Calculated properties

Si-I, boron on a lattice site complexed with a vacancy, charge 0, spin 1/2, about Cs symmetry, nucleus: Si with 3 Si at 2.37 to 2.47 Å, 3.7 Å from the atom with the most spin, mean of 2 alike by r2SCAN on HSE06 geometries -> ∫(ρ↑ − ρ↓) dV over the atom's Voronoi cell 0.036 electrons
zinc-blende InP [F-43m], indium vacancy defect, charge -2, spin 1/2, about C3v symmetry, nucleus: In with 4 P at 2.56 Å, 6.36 Å from the atom with the most spin, mean of 3 alike by r2SCAN on HSE06 geometries -> ∫(ρ↑ − ρ↓) dV over the atom's Voronoi cell 0.005 electrons
baddeleyite-type HfO2, fluorine on the oxygen site, charge 0, spin 1/2, on the O site with 3 Hf at a mean 2.08 Å, about C1 symmetry, nucleus: Hf with 7 O at 2.04 to 2.25 Å, 3.53 Å from the atom with the most spin by PBEsol on HSE06 geometries -> ∫(ρ↑ − ρ↓) dV over the atom's Voronoi cell 0.015 electrons
β-Si3N4 [P6_3/m], nitrogen on the silicon site, charge +2, spin 1/2, about Cs symmetry, nucleus: Si with 4 N at 1.73 to 1.76 Å, 3.34 Å from the atom with the most spin, mean of 2 alike by PBEsol on HSE06 geometries -> ∫(ρ↑ − ρ↓) dV over the atom's Voronoi cell 0.001 electrons
4H-SiC, silicon vacancy defect, 4H polytype, charge -1, spin 3/2, on the hexagonal site of Si, about C3v symmetry, nucleus: Si with 4 C at 1.84 to 1.90 Å, 1.84 Å from the atom with the most spin, mean of 3 alike by r2SCAN on HSE06 geometries -> ∫(ρ↑ − ρ↓) dV over the atom's Voronoi cell 0.005 electrons
low quartz (SiO2), germanium on the silicon site complexed with an oxygen vacancy defect, charge +1, spin 1/2, about C1 symmetry, nucleus: Si with 4 O at 1.61 to 1.62 Å, 3.11 Å from the atom with the most spin by DD-PBE0 on HSE06 geometries (remark: this charge is never the stable one) -> ∫(ρ↑ − ρ↓) dV over the atom's Voronoi cell 0.008 electrons
HfSiO4 [I41/amd], vacancy of Si, charge -2, spin 1, about C2 symmetry, nucleus: Hf with 8 O at 2.05 to 2.27 Å, 2.05 Å from the atom with the most spin, mean of 2 alike by r2SCAN on HSE06 geometries (remark: this charge is never the stable one) -> ∫(ρ↑ − ρ↓) dV over the atom's Voronoi cell -0.004 electrons